First-principles data

gugiaite (BeCa₂Si₂O₇) | G0W0 with the Bethe-Salpeter equation (from r2SCAN) (remark: estimated for the indirect exciton, with the direct one at 7.78 eV) | computed optical gap by G0W0 and the Bethe-Salpeter equation 7.48 eV
InMgLi (space group P6₃/mmc) | r2SCAN meta-GGA | formation energy -0.25 eV/atom
V₂Sc₂O₇(010) surface (space group C2/m), on: cation | r2SCAN+U | adsorption energy of NH3 on a metal or metalloid ion -1.46 eV
MgCu₂GeSe₄ (space group Pmn2₁) | an optimally tuned hybrid with spin-orbit coupling | computed band gap 1.40 eV
Lu6In5SbO18 (space group Cm), carriers: both | HSE06 hybrid DFT | least vertical distance from the electrons' band to the next, near its edge, in HSE06, up to 5 eV 1.20 eV | hole mass in HSE06, in the lightest direction 2.49 mₑ | assured density-of-states mass of the holes in HSE06 5.16 mₑ | complexity factor of the holes in HSE06 1.1 | assured complexity factor of the holes in HSE06 1.1 | least vertical distance from the holes' band to the next, near its edge, in HSE06 1.60 eV
Pd₃₁MnLa₁₆B₃₂C₁₆ (space group I-42m) | r2SCAN meta-GGA (remark: the magnetic order is undecided) | net magnetic moment 0.02 μB/atom
Rb3MnBr5 (space group I4/mcm), (101) surface | r2SCAN meta-GGA (remark: perhaps lowered by a distortion) | surface energy 0.30 J/m2
Al₆NbZr(113) surface (space group P4/mmm) | r2SCAN+rVV10 | work function 4.01 eV
AlOsSc₂(103) surface (space group P4/mmm) | r2SCAN+rVV10 | work function 3.61 eV
DyRhGe (space group Pnma) | r2SCAN meta-GGA | shear modulus 59 GPa | Young's modulus 154 GPa
Hg₇RuAs₈P₈ (space group P1) | r2SCAN+rVV10 | density 6.93 g/cm³ | energy above competing phases 230 meV/atom | cohesive energy 2.58 eV/atom | states at Fermi level 0.20 per eV per atom
Al₃FeMn₂(103) surface (space group P4/mmm) | r2SCAN meta-GGA | adsorption energy of whole NH3 in r2SCAN -0.61 eV
Sb₃S₂(0001) surface (space group R-3m) | r2SCAN+rVV10 | surface energy 0.29 J/m2
Zn2Sn2AsP3 (space group C2) | r2SCAN meta-GGA | formation energy -0.27 eV/atom
Cr₂FeTe₄ (space group C2/m) | r2SCAN meta-GGA | density 6.50 g/cm³ | energy above competing phases 52 meV/atom | cohesive energy 3.27 eV/atom | states at Fermi level 0.30 per eV per atom
Ta3O6N (space group Cm) | r2SCAN+rVV10 (remark: or more) | hole mass in the heaviest direction 50 mₑ